## amorphous SnO2, one He atom, at one cell's bottleneck, in a ring of 5 Sn and 5 O atoms, centred 1.44 Å from the nearest atom of the undisturbed glass, closest contact He to O 1.98 Å
r²SCAN+rVV10 results
remark: not checked against measurements; a learned potential made the glass
barrier to permeation (highest point of the easiest path through the glass, relative to the free gas): 1.67 eV
barrier to diffusion (highest point of the easiest path through the glass, relative to the lowest site): 1.70 eV
zero-point correction to the barrier to permeation: 0.08 eV

## alpha-quartz SiO2, H_i-P_Si, net spin 0 μB at charge +2 and 1 μB at charge +1
HSE06 results
remark: it has rearranged away from the named sites; one charge is never the lowest (negative U); the pair isn't bound at some charges; such values missed their lab check
relaxation energy (charge +2, from the geometry of charge +1): 4.66 eV

## decomposition of CH3C(CH3)CH3* to CH3C(CH2)CH3* + H* over silicon-terminated tetragonal WSi2(112) with preadsorbed nitrogen (7.2 atoms/nm²), 1.24 nm² cell
rev-vdW-DF2 results
remark: not checked against measurements; the surface itself rearranges
reaction energy (each species adsorbed separately): 0.32 eV

## SiH2Cl2* → SiH2Cl* + Cl* on Si-terminated C54-TiSi2(111) with 5.9 I/nm² preadsorbed, 1.36 nm² cell
RPBE//rev-vdW-DF2 results
remark: the surface itself rearranges; the layer rearranges into a lower form than its reference; the layer has a lower arrangement that the search missed; counts from the reactant's rearranged layer; the saddle is mainly another motion than the bond's breaking; the reactant is unbound in this method, so this means little
activation barrier from the adsorbed reactant: 1.92 eV

## Ru substituting for Al at the coincidence interface of Al-terminated θ-CuAl2(001) with Ti(0001), one solute atom per 1.08 nm², matched at 3:15 surface cells, rotated by 15°, Ti strained by 0.1% and -3.6%
r2SCAN results
remark: not checked against measurements; an idealized interface, with no sites tried inside the Ti; the partner has distorted; the host has moments that may be an artifact; the interface was relaxed in a higher electronic state; the conductor would break within itself first; the fracture surfaces are metastable
free-surface segregation energy from a substitutional site in bulk CuAl2 (negative if bound) (solute on the Ti fracture surface): 0.08 eV

## amorphous In-Ga-Zn oxide (In:Ga:Zn = 3:2:1), In atom (bonded to 6 O at 2.04 to 2.35 Å) (the higher in coupling of 2 such), defect-free, quenched sample 5
r²SCAN with semicore states results
remark: such values missed their lab check, which had only other elements; a learned potential made the glass
quadrupole coupling C_Q of ¹¹⁵In: 297 MHz

## O vacancy near the interface of Hf0.5Zr0.5O2/SiO2 on Si(001), 0.1 Å into the amorphous SiO2 from interface 2, the first interface of SiO2 with Hf0.5Zr0.5O2, at a site bonded to 1 Hf + 1 Si + 1 Zr, Fermi level at the VBM of Si, against O2 molecules
r2SCAN results
remark: one site in one model; not checked against measurements
formation energy (charge +1): 5.61 eV
formation energy (charge 0): 6.35 eV

## HfSiO4 (space group I4_1/amd), H_i-Y_Hf, in its lowest form at each charge
HSE06 results
remark: the supercell may bias an open shell's anisotropy; not checked against measurements
lowest principal value of the elastic dipole (positive if it expands the crystal) (charge +1, Fermi level at the valence band top): 12.0 eV
middle principal value of the elastic dipole (positive if it expands the crystal) (charge +1, Fermi level at the valence band top): 16.7 eV
highest principal value of the elastic dipole (positive if it expands the crystal) (charge +1, Fermi level at the valence band top): 17.6 eV

## diamond cubic Si (space group Fd-3m), Ni_i-In_Si, charge 0, spin 1/2, about Cs symmetry, nucleus: Si with 4 Si at 2.33 to 2.36 Å, 4.47 Å from the atom with the most spin, mean of 2 alike
HSE06 results
net spin on the atom (in its Voronoi cell): 0.019 electrons
net s spin on the atom (in its PAW sphere): 0.002 electrons
net p spin on the atom (in its PAW sphere): 0.009 electrons

## surface-fluorinated α-Al2O3(0001), 10.2 F nm⁻², reaction Al(N2H4)* + N2H4(g) → Al(N2H4)2* at a top Al atom (originally bonded to 3 F and 3 O), in a rebuilt form of the surface, 1.37 nm² cell
RPBE//r²SCAN+rVV10 results
remark: not checked against measurements; a state may be metastable; the surface has many rebuilt forms, and lower ones may exist
reaction energy of the ligand's uptake: -0.66 eV

## gaseous YCl2(NMe2), name: dichloro(dimethylamido)yttrium
binary-encounter-Bethe (BEB) theory on Hartree-Fock orbitals with an ωB97M-V threshold results
remark: not checked against measurements
total electron-impact ionization cross section at 10 eV: 0.256 Å²
total electron-impact ionization cross section at 12 eV: 0.623 Å²
total electron-impact ionization cross section at 15 eV: 2.80 Å²
total electron-impact ionization cross section at 20 eV: 6.96 Å²
total electron-impact ionization cross section at 30 eV: 12.5 Å²
total electron-impact ionization cross section at 50 eV: 17.0 Å²

## hydrogenated amorphous silicon carbonitride (SiCN:H) with 21% H (modelled as Si46N32C26H28), reaction Si-H + HCl → Si-Cl + H2 of one molecule with one Si-H bond, at one 1.49 Å bond picked as typical, with the attacked Si bonded to 1 H, 1 N and 2 C, and the leaving H to 1 Si
transition-state theory on r²SCAN+rVV10 results
remark: not checked against measurements; the glass is a bond-switching model; other bonds change too; no tunnelling or back reaction
log10 of the prefactor in s⁻¹ (including the zero-point term, 25 °C): 13.1
log10 of the prefactor in s⁻¹ (including the zero-point term, 400 °C): 12.8
log10 of the prefactor in s⁻¹ (including the zero-point term, 900 °C): 12.8

## reaction CH* → C* + H* on Al-terminated γ-TiAl(110) precovered with 15.3 Al per nm², 1.37 nm² cell
harmonic transition-state theory on optB88-vdW//rev-vdW-DF2 results
remark: the same calculation in rev-vdW-DF2 missed its lab check on clean surfaces' barriers
log10 of the forward rate constant in s⁻¹ (200 °C): -1.9
log10 of the forward rate constant in s⁻¹ (300 °C): 0.8
log10 of the forward rate constant in s⁻¹ (400 °C): 2.7
log10 of the backward rate constant in s⁻¹ (300 °C, per site at unit coverages): -2.6

## first transition state in the aqueous cleavage of the Ti-N bond of TiF3-NHTi(OH)3 (a cluster model of the oxidised surface of a nitride of Ti) by HF with H3O⁺, 3 further explicit waters, etchant at 1 mol/L, its parts already together, a path on which the metal first binds the new group; at this point: Ti-F forms
ωB97M-V/SMD//B3LYP-D4 results
Ti-N Wiberg bond order (bond to the leaving group): 0.46
intrinsic atomic orbital charge on the central Ti: 1.62 e
intrinsic atomic orbital charge on the leaving N: -0.92 e
Ti-F Wiberg bond order (forming bond): 0.05

## NH2 on Ir(111) + 2.5 Me-amd/nm² precoverage, 1.61 nm² cell, Me-amd: N,N'-dimethylacetamidinate
rev-vdW-DF2 results
shortest bond from adsorbate N to surface Ir: 2.11 Å
N-H bond length within the adsorbate: 1.02 Å

## aqueous conversion of [Pb(C6H6O7)(H2O)5] (distorted pentagonal pyramidal, singlet, ligand bound by 1 carboxyl O, protonated at alcohol O and carboxyl O) to [Pb(C6H6O7)(H2O)3] (square pyramidal, singlet, ligand bound by 1 alcohol OH and 1 carboxyl O, protonated at carboxyl O and coordinated alcohol O), balanced by liquid water; ligand, in any protonation state: citrate
ωB97M-V/SMD//B3LYP-D4 with no outer waters results
remark: not checked against measurements
standard Gibbs energy change at 25 °C: -9.7 kJ/mol

## amorphous Ga-Zn oxide (Ga:Zn = 1:5), O atom (bonded to 1 Ga and 2 Zn; 3.69 Å from the defect) at an O vacancy (charge 0; the missing O was bonded to 1 Ga and 3 Zn; nearest metals Ga at 1.6 Å, Zn at 1.7 Å, Zn at 2.6 Å, Zn at 2.8 Å and Ga at 3.2 Å)
r2SCAN results
remark: such values missed their lab check; a learned potential made the glass
quadrupole coupling C_Q of ¹⁷O: 3.78 MHz
field-gradient asymmetry η: 0.70

## surface reaction SiH3Cl* → SiH2Cl* + H* on CsCl-type RuSi (110), Ru/Si-terminated, carrying 14.4 Si per nm² beforehand, 0.97 nm² cell
RPBE//rev-vdW-DF2 results
energy of the transition state relative to the gas-phase reactant: 1.07 eV

## a-InGaZnO (In:Ga:Zn = 1:3:2), O atom (bonded to 3 In and 1 Zn at 1.98 to 2.21 Å), defect-free, quenched sample 6
r²SCAN with semicore states results
remark: such values missed their lab check; a learned potential made the glass; the sign means little, as η is near 1
quadrupole coupling C_Q of ¹⁷O: 2.21 MHz

## Zn_2 on tetragonal W2N (β-Mo2N type), clean (001) surface, unreacted with the surface
PBEsol results
remark: the same calculation in r2SCAN+rVV10 missed its lab check; the surface is metastable, as it has a lower form
energy of the heaped or upright form less the flat-lying form: 0.96 eV

## polar Pca2₁ HfO2 containing Y on 6.25% of cation sites together with compensating O-site vacancies on 1.56% of O sites, (001) film at +3% biaxial strain, one quasi-random Hf30Y2O63 cell, lowest unconstrained path found for polarization reversal in 32 formula units
HSE06 on r²SCAN+rVV10 geometries results
theoretical band gap (at the transition state): 5.0 eV

## SiO2 (nitrided) on SiC (4H polytype, (11-20) plane), N atom (bonded to 1 H at 1.03 Å and 3 Si at 1.84 to 1.90 Å; bonded to the added H; 0.8 Å into the 4H-SiC from the interface) at interstitial H (charge +1; 0.1 Å into the amorphous SiO2 from the interface) in a stack
r²SCAN ΔSCF on HSE06 geometries results
remark: atoms' shifts narrowly missed their lab check; one small model of the interface
core-level N 1s binding energy (from the valence band maximum of 4H-SiC, calibrated to one measured line): 399.34 eV

## added Co atom in a-GeSe, charge +1, mean over cells
HSE06 on r²SCAN geometries results
remark: not checked against measurements; a learned potential made the glass; charge or spin leaves the guest in some cells; an electronic state is unsure
barrier to migrate 10 Å from its lowest site: 1.05 eV

## monoclinic P21/c HfO2 co-doped with Si (6.25%) and Ti (6.25%) on the cation sublattice, stress-free, one quasi-random Hf28Si2Ti2O64 cell
r²SCAN+rVV10 results
remark: a more distorted form of the stress-free monoclinic phase is lower
effective coordination number of O: 3.1
mean bond length of O: 2.067 Å

## amorphous indium zinc oxide with an atomic In:Zn ratio of 1:3, metal atom (of those within 4 Å) whose 1s level changes most at interstitial H (charge +1)
LAK ΔSCF on r²SCAN geometries results
remark: not checked against measurements; a learned potential made the glass; without the cell's charged background, about 0.2 eV higher per unit of positive charge; some sites include a lasting rearrangement of the glass
core-level In 3d binding-energy shift (relative to its element's mean in the defect-free film, mean over 6 sites where that is In): 0.19 eV
core-level In 3d binding-energy shift (relative to its element's mean in the defect-free film, lowest of 6 sites where that is In): -0.23 eV
core-level In 3d binding-energy shift (relative to its element's mean in the defect-free film, highest of 6 sites where that is In): 0.43 eV
core-level In 3d binding-energy shift (relative to its element's mean in the defect-free film, mean over the 3 sites where it's bonded to 5 O): 0.19 eV
core-level In 3d binding-energy shift (relative to its element's mean in the defect-free film, mean over the 3 sites where it's bonded to 6 O): 0.20 eV
core-level Zn 2p binding-energy shift (relative to its element's mean in the defect-free film, mean over 25 sites where that is Zn): 0.24 eV

## amorphous indium gallium oxide with an atomic In:Ga ratio of 2:1, O atom (bonded to 1 In and 2 Ga; 2.51 Å from the defect) at an O vacancy (charge +2; the missing O was bonded to 3 In and 1 Ga; nearest metals In at 2.3 Å, Ga at 2.4 Å, In at 2.5 Å, In at 3.2 Å and Ga at 3.5 Å)
LAK on r²SCAN geometries results
remark: such values missed their lab check; a learned potential made the glass
quadrupole coupling C_Q of ¹⁷O: 4.80 MHz

## amorphous InGaZnO4 (cooled at 270 K/ps), O atom (bonded to 1 In, 1 Ga and 1 Zn; 2.46 Å from the defect) at an O vacancy with one H 2.3 Å away (charge -1; as H on metal; the missing O was bonded to 2 In and 2 Zn; the metals nearest to the vacant site are Zn at 1.6 Å, In at 1.8 Å, Zn at 1.9 Å, In at 2.3 Å and Ga at 3.4 Å)
LAK on r²SCAN geometries results
remark: such values missed their lab check; a learned potential made the glass; it may ionize in a larger cell; metals trap two of the electrons, and in HSE06 such forms are almost never as stable as charge +1; the sign means little, as η is near 1
quadrupole coupling C_Q of ¹⁷O: -3.18 MHz

## clean Cu2O(111), Cl atom (in Cl3Si; bonded to Si; one of 2 alike) of reacted SiCl4 (split into Cl3Si (on Cu and O) and Cl (on Cu)), coverage 0.81 per nm²
HSE06 ΔSCF on r²SCAN+rVV10 geometries results
remark: its lab check passed, but had no case like this; another termination may be more stable; the surface is metastable, as it has a lower form; includes a rearrangement of the slab; other products may be lower; less sure, as electrons probably drifted into a level that the hole pulls down
core-level Cl 2p3/2 binding energy (from the vacuum level of the adsorbate-free surface, calibrated to one measured line): 205.58 eV

## a-InGaZnO (In:Ga:Zn = 4:1:1), O atom (bonded to 2 In and 2 Zn; 2.97 Å from the defect) at an O vacancy (charge 0; the missing O was bonded to 3 In and 2 Zn; nearest metals In at 1.5 Å, In at 2.3 Å, In at 2.4 Å, Zn at 2.4 Å and Zn at 2.5 Å)
HSE06 on r²SCAN geometries results
remark: such values missed their lab check; a learned potential made the glass
quadrupole coupling C_Q of ¹⁷O: -1.79 MHz

## monoclinic ZrO2 (space group P2_1/c), Sr_Zr-Ge_Zr, charge -2, atom: O with 1 Ge at 1.81 Å, 1 Zr at 2.10 Å and 1 Sr at 2.39 Å, 1.8 Å from the defect
r2SCAN results
Bader charge of O (ground state): -1.32 e
change in the Bader charge of O (from the perfect crystal): -0.02 e

## 3-atom Sn cluster on the bare, p(2×2)-reconstructed Ge(100) surface with buckled dimers, unreacted with the surface
PBEsol results
remark: the same calculation in r2SCAN+rVV10 missed its lab check; the flat form isn't level
energy of the heaped or upright form less the flat-lying form: 1.68 eV

## Rh_Ir in IrSi(011) (Si-terminated, site depth 0.8 Å), axes b < a < c
RPBE on rescaled rev-vdW-DF2 geometries results
remark: the same calculation in rev-vdW-DF2 missed its lab check on pure metals
substitution energy (Rh taken from solid Rh, Ir returned to solid Ir): -0.34 eV
segregation energy (from the like site 3.5 Å deep, negative if this site is favored): -0.01 eV